[HSE06] low quartz (SiO2), C on the O site paired with Zr on the Si site, charge +1, spin 1/2, about C1 symmetry, nucleus: Zr with 5 O at 1.89 to 2.58 Å and 1 C at 2.13 Å, part of the defect, 2.13 Å from the atom with the most spin (remark: a lower, rearranged state exists; the isotropic part lacks core polarization): axial ⁹¹Zr hyperfine coupling b (A∥ = a + 2b) = -5.11 MHz
[HSE06 on r2SCAN geometries] amorphous In-Zn oxide (In:Zn = 1:5), O atom (bonded to 4 Zn at 1.97 to 2.04 Å), defect-free, quenched sample 6 (remark: such values missed their lab check; a learned potential made the glass): quadrupole coupling C_Q of ¹⁷O = 2.80 MHz
[r2SCAN] O at an interstitial site in amorphous In-Zn oxide (In:Zn = 5:1 at. ratio), site hosting a peroxo group at defect charge 0, one O having In neighbors at 2.26 and 2.33 Å, its partner Zn at 2.06 Å and In at 2.29 and 2.36 Å (remark: a learned potential made the glass; not checked against measurements, and a related check on crystals missed; a single hole may be bound too weakly; one site in one model; includes a lasting rearrangement of the glass; a lower form of another sort isn't counted): transition level below conduction band (-1/-2) = 0.61 eV, transition level above valence band (-1/-2) = 0.08 eV
[r2SCAN] cubic Y2O3, Al on the Y site paired with Zr on the Y site, charge +1, on the Y site with 6 O at 2.28 Å and the Y site with 6 O at 2.25 to 2.33 Å, atom: Al with 4 O at 1.81 to 1.91 Å, part of the defect: Bader charge of Al (ground state) = 2.47 e